Computed values

According to r2SCAN+rVV10, the etch step *Al + *OH + HCl(g) + H2O(g) → *Al-Cl + H2O(g) + H2O(g) (HCl turning OH into H2O, with H2O as the proton's relay) on hydroxylated α-Al2O3(0001) surface (15.3 bridging OH/nm²) (surface unit cell of 1.37 nm²) (remark: the saddle covers only a later part of the step; the saddle may be that of another motion) has a r‡(O-Al), longer of two cleaved bonds of 3.40 angstrom and a ν_imag of the transition state (lower bound) of 69 1/cm.